Calculated properties

B3LYP-D4/C-PCM predicts that the second transition state in the aqueous cleavage of the Si-O bond of Si(OH)2F-OSiH3 (a cluster model of SiO2) by OH⁻ with N(CH3)4⁺ (3 further explicit waters, etchant at 1 mol/L, its parts already together, associative path; at this point: Si-O breaks) has a length of the Si–O bond to the leaving group of 2.346 Å and a modulus of the imaginary frequency ωi of 141 cm-1.

DD-PBE0 predicts that N on O's site in amorphous In-Ga-Zn oxide (In:Ga:Zn = 1:4:1) (at an O site originally bonded to Ga at 1.81 Å, Ga at 1.87 Å, Zn at 1.94 Å) (remark: a learned potential made the glass; not checked against measurements, and a related check on crystals missed; one site in one model) has a (-/+) thermodynamic transition level below the conduction band edge of 1.63 eV and a (-/+) thermodynamic transition level above the valence band edge of 2.54 eV.

r2SCAN+rVV10 predicts that the reaction Hf* + 4 F* + HBr(g) → Hf vacancy + HfF3Br(g) + HF(g) at a top Hf atom (originally bonded to 6 F) on (100) HfF4 surface (1.52 nm² surface cell) (remark: this method missed its lab check on which materials etch) has an overall energy of reaction per atom etched of 3.82 eV.

transition-state theory on ωB97M-V//r2SCAN+rVV10 predicts that the reaction O-H* + Ru(tmm)(CO)3 → O-Ru(CO)3(tmm·H)* (Ru(tmm)(CO)3 = tricarbonyl(trimethylenemethane)ruthenium) at a full inhibitor layer of 1,3-dimethylimidazol-2-ylidene (bound by IMe + H* → C5H9N2*; 0.7 per nm²) on amorphous SiO2 surface with an OH density of 4.1 nm⁻² (surface cell area 1.45 nm², p = 10 Pa) (remark: not checked against measurements; one patch of a glass that a learned potential made; the slab has a lower form; with estimated vibrations) has an activation energy for reaction out of the adsorbed state from the Arrhenius equation at 250 °C of 1.37 eV, a log10 of the rate constant from the adsorbed state in s⁻¹ at 250 °C of -1.2, a log10 of the backward rate constant (s⁻¹) at 250 °C of 0.7 and a lg(rf / s⁻¹) per site, reverse reaction excluded, T = 250 °C of -8.5.

ωB97M-V/C-PCM//B3LYP-D4 predicts that the aqueous cleavage of the Ge-H bond of GeH(GeH3)2-H (a cluster model of germanium) by water (helped by F⁻) (adduct-free direct pathway, 1 M etchant, 3 added explicit waters) (remark: this method missed its lab check; the change with temperature is unreliable; ωB97M-V's barriers for Ge and SiGe are far above those from measured etch rates) has a base-10 logarithm of the per-bond Eyring rate in s⁻¹ at 80 °C and an etchant concentration of 1 mol L⁻¹ of -11.8.

DFT (PBEsol) predicts that the band of the bend of GeH bonded to three Ge (4 modes per cell) at the reacting site after the step SiH4(g) → SiH3* + H* (at two bonded surface atoms (bare Ge and bare Ge)) on otherwise H-covered Ge(110) (1.4 nm² cell) (remark: not checked against measurements; the product may have lower forms) has an IIR per cell (E ⊥ surface) of 2.0 km/mol.

HISS predicts that molybdenum in an interstitial position in 4H-SiC (N↑ − N↓ equivalent to 2 μB at q = +2 and 1 μB at q = +1) (remark: the spin is unsure; such values missed their lab check) has a vertical emission energy for radiative capture of an electron by the defect in charge state +2 of 2.16 eV, an optical ionization energy (vertical) for electron detrapping from charge +1 of 2.83 eV, an Eem^vert (h⁺ capture, initial q = +1) of 0.85 eV and a vertical excitation energy from the VBM to the defect level, initial charge state +2 of 1.52 eV.

harmonic transition-state theory on RPBE//rev-vdW-DF2 predicts that the dissociation of adsorbed CH3NH2 into adsorbed CH3NH and H on the Ni/Si-terminated NiSi(111) surface has a log₁₀ of the forward rate constant kf (s⁻¹) at 200 °C of 6.0, a log₁₀ of the forward rate constant kf (s⁻¹) at 300 °C of 7.2, a log₁₀ of the forward rate constant kf (s⁻¹) at 400 °C of 8.1, a log10 of the reverse rate coefficient in s⁻¹ per surface site at 300 °C, for unit coverages of the reacting species of 1.8 and a base-10 logarithm of the reactive sticking coefficient at 300 °C of -2.7.

RPBE//rev-vdW-DF2 predicts that AlCl* on Al/Sc-terminated Al3Sc(111) (surface cell area 1.16 nm²) (remark: not checked against measurements; lies above a mixture of thinner and denser layers in rev-vdW-DF2) has a mean energy of adsorption per adsorbed species at 8.6 nm⁻² (more negative = stronger binding, zero = unbound) of -1.45 eV.

LC-ωPBE-D3(BJ)/SMD//B3LYP-D4 predicts that hydrolysis of the Si–N bond in the silicon nitride cluster model Si(NH2)3-NHSiF3 by water in aqueous solution (microsolvated by 3 additional waters, in pure water, associative channel) (remark: this method missed its lab check; the change with temperature is unreliable; probably overstates the barrier, as another protonated group would leave first; ωB97M-V's Si-N barriers are far below those from measured etch rates) has a log10 of the reaction rate per bond in 1/s from the Eyring equation for pure water at 80 °C of -2.2 and a log10 of the reaction rate per bond in 1/s from the Eyring equation for pure water at 160 °C of 0.4.

r2SCAN meta-GGA gives a defect pair of a substitutional phosphorus impurity at the germanium site and a silicon monovacancy in zinc blende SiGe (#216) (atomically ordered alloy, global-minimum geometry for each charge state q) (remark: not checked against measurements) a relaxation volume in charge state 0 of -16.6 Å³, a (dE_f/dε_∥)_min over orientations, (001) biaxial strain, tension positive, q = 0 of 78 meV/%, a max. slope of formation energy vs. (001) biaxial tensile strain across orientational variants of the defect, charge 0 of 186 meV/%, a lowest slope of formation energy vs. tensile strain among defect orientations, uniaxial stress along [110], charge 0 of -3 meV/% and a dE_f/dε for uniaxial stress ∥ [110] (ε > 0 in tension, q = 0, max. over orientations) of 183 meV/%.

r2SCAN meta-GGA gives a Ga atom (bonded to 4 O; 2.74 Å from the defect) at interstitial H (charge +1; as a hydroxyl; nearest metals Ga at 2.5 Å, Ga at 2.7 Å, In at 2.7 Å, In at 2.7 Å and Ga at 2.8 Å) in amorphous In-Ga-O with In:Ga = 1:1 (remark: such values missed their lab check; a learned potential made the glass) a C_Q(⁷¹Ga) of 30.5 MHz and a η (EFG) of 0.27.

r2SCAN+rVV10 predicts that the reaction SiH2Cl2(g) → SiH2Cl* + Cl* (dissociative adsorption) at two neighbouring atoms of a step's edge (bare Si and bare Si) on otherwise H-covered Si(001)-2×1 with unrebonded SB steps (4.73 nm² cell) (remark: this method missed its lab check on barriers; a spin crossing wasn't calculated) has an activation energy with respect to the adsorbed reactant of 0.29 eV, a transition-state energy relative to the separated reactants of -0.06 eV, a reverse activation barrier Ea(rev) of 2.23 eV and an energetic span of the reaction path (largest rise from any state to a later one) of 0.29 eV.

r2SCAN meta-GGA predicts that fcc Cu Σ7 (321)[-111] symmetrical tilt boundary containing Ag (Cu substitutional site, 2.1 Å off the boundary plane, 1 solute/0.96 nm²) (remark: this method missed its lab check) has an E_seg vs. substitutional solute in bulk Cu (E_seg < 0: segregation favored) of -0.16 eV.

r2SCAN meta-GGA predicts that an In atom (neighbours O at 2.08, 2.12, 2.18, 2.19 and 2.24 Å; nearest metal Zn at 3.24 Å; 4.14 Å from the defect) at an O vacancy (charge +1; the missing O was bonded to 2 In, 1 Ga and 1 Zn; nearest metals In at 1.8 Å, In at 2.1 Å, Ga at 2.1 Å, Zn at 2.7 Å and In at 3.1 Å) in amorphous InGaZnO4 (remark: a learned potential made the glass) has a site-projected s spin magnetisation (PAW sphere) of 0.003 electrons, an α minus β p-electron population in the atom's PAW sphere of 0.000 electrons and a d spin density integrated over the atom's PAW sphere of 0.000 electrons.

r2SCAN+rVV10 gives a Si dangling bond with mixed back-bonding (two C, one N) near nitrided-SiO2-covered 4H-SiC(11-20) (0.6 Å into the 4H-SiC from interface 1, total charge 0, reaction: Si• + HCl → Si-Cl + H) (remark: one path at one site in one model; the start is hardly a minimum; the reactants have a lower arrangement; the products have a lower arrangement; not checked against measurements) a reaction energy of -0.44 eV.